Computed values

In, thin film exposing the (001) face, thickness ~14 Å, Au replacing the outermost In atoms
functional: DFT (PBE)
mean nearest-neighbour (NN) spacing: 3.038 Å
thickness between the outermost atoms: 10.21 Å
nearest-neighbor distance between a substituted site and the rest of the film: 2.838 Å

SnGeO2 [P4/nmm], neutral Ge on the Sn site, supercell of 32 atoms
functional: rev-vdW-DF2
calculated maximum gap around the Fermi energy: 0.991 eV
calculated electronic gap between occupied and empty levels: 0.991 eV

HfZrSe4 [C2/m], 2D sheet, 2-layer
functional: HSEsol
ionization energy: 6.0 eV

Si2CGe(100) slab [Pmn21], 8.5 Å thick
functional: DFT (r2SCAN)
remark: doubtful: it includes the strain energy of another functional's geometry
surface energy σ: 1.2 J/m^2

δ-WN(11-20) slab [P-6m2], 14.2 Å thick
functional: DFT (LDA)
remark: doubtful: it includes the strain energy of another functional's geometry
surface energy σ: 2.3 J/m^2

Ge2SSe [P21/m], 2D sheet, 2-layer
functional: GLLB-SC
directionally averaged hole effective mass (harmonic mean): 0.354 m_0

Ru2RhCo2 [R3m]
functional: PET-OMat-S (machine-learned potential)
bulk elastic modulus: 209 GPa

Ti2Cl3IBr2 [Pm]
functional: PBE+D3(BJ)
remark: doubtful
near-EF spin polarization: 23.80 %

rocksalt CdS(001) slab, 16.2 Å thick
functional: DFT (LDA)
surface energy σ: 0.5 J/m^2

MgCd4Te5 [Imm2], (100) surface, 9.3 Å film
functional: DFT (PBE)
calculated lowest direct bandgap: 1.568 eV

PbCdPF [P4/nmm], neutral Pb on the P site, supercell of 32 atoms
functional: r2SCAN+rVV10
mean radial displacement of the defect's first coordination shell (positive outward): 0.047 Å
maximum host-atom displacement: 0.129 Å

Ti2FeCo [P4/mmm]
functional: DFT (PBE)
volume: 13 A^3/atom

CoCuSbAs [P3m1], (11-20) surface, 7.6 Å film
functional: DFT (PBE)
average DOS within approximately ±0.2 eV of the Fermi level: 0.522 states/eV per atom

Ta2O5(100) slab [Cmmm], 5.8 Å thick
functional: MACE-MPA-0 (machine-learned potential)
surface energy σ: 0.6 J/m^2

Ni6CuIn5 [Pmm2]
functional: PET-OMat-S (machine-learned potential)
volume: 17 A^3/atom

ScCdInO4(11-20) slab [R3m], 3.4 Å thick
functional: DFT (LDA)
mean nearest-neighbour (NN) spacing: 2.020 Å
slab thickness between the outermost nuclei: 2.546 Å
minimum nearest-neighbour distance: 1.920 Å

La3Al11 [C2/m]
functional: AM05
average DOS within approximately ±0.4 eV of the Fermi level: 0.381 states/eV per atom

NiAs-type NiBi(11-20) slab, 8.2 Å thick
functional: DFT (PBE)
average DOS within approximately ±0.4 eV of the Fermi level: 0.766 states/eV per atom

CdHgI4 [P-4m2], substitutional S impurity at the I site (next to 2 Cd), 1 out of 16
functional: PBE0
remark: doubtful
calculated maximum gap around the Fermi energy: 1.491 eV

MoVSTe3 [P3m1], neutral Mo-on-V antisite, 24-atom cell, from the pure elements
functional: DFT (LDA)
remark: doubtful: it includes the strain energy of another functional's geometry
E_f: 0.5 eV

BeCd4Se2Te3 [Cm]
functional: DFT (r2SCAN)
volume: 30 A^3/atom

monoclinic NaN3
functional: r2SCAN+D3(BJ)
calculated band gap: 4.4 eV

LaLiOS [P4/nmm], substitutional Hf impurity at the La site, doped with 25% hafnium
functional: PBE0
calculated maximum gap around the Fermi energy: 2.860 eV
calculated electronic gap between occupied and empty levels: 0.000 eV

Te-I(0001) slab, 11.9 Å thick
functional: hybrid DFT (HSE06)
calculated band gap: 0.5 eV
experimental value: bulk Te (P3121): band gap = 0.33 eV

Sc4AlInN6 [Pm]
functional: DFT (PBEsol)
remark: doubtful
directionally averaged hole effective mass (harmonic mean): 0.631 m_0

hexagonal-diamond Ge(11-20) slab, d_slab = 4.0 Å, hydrogen termination
functional: DFT (PBEsol)
ionization energy: 5.4 eV

FeB-type TiSi(100) slab [Pnma], 13.1 Å thick
functional: r2SCAN+rVV10
average DOS within approximately ±0.2 eV of the Fermi level: 0.472 states/eV per atom

PdNiSi2(100) slab [Pmn21], 8.5 Å thick
functional: DFT (PBE)
mean nearest-neighbour (NN) spacing: 2.315 Å
slab thickness between the outermost nuclei: 6.716 Å
minimum nearest-neighbour distance: 2.230 Å

IrSn2 [Fm-3m], substitutional Pt impurity at the Ir site, doped with 25% platinum
functional: revPBE
remark: doubtful
average DOS within approximately ±0.4 eV of the Fermi level: 0.336 states/eV per atom

In2PSb [P3m1], (11-20) surface, 4.4 Å film
functional: DFT (r2SCAN)
surface energy σ: 0.4 J/m^2

chalcopyrite AgAlSe2 [I-42d], (110) surface, 10.7 Å film
functional: DFT (PBE)
mean nearest-neighbour (NN) spacing: 2.442 Å
slab thickness between the outermost nuclei: 9.667 Å
minimum nearest-neighbour distance: 2.313 Å

W3MoSe3S3Te2 [Pm]
functional: PET-OMat-S+D3(BJ) (machine-learned potential)
volume: 20 A^3/atom